Simulation summary

Li<sub>2</sub>RaSe<sub>2</sub> in I4/mmm, no. 139 was studied in r2SCAN, where its average volume per atom equals 24.2 A^3/atom. Cs<sub>2</sub>Cu<sub>3</sub>PdF<sub>12</sub> in R-3m, no. 166 was studied in r2SCAN, where its average volume per atom equals 15.8 A^3/atom.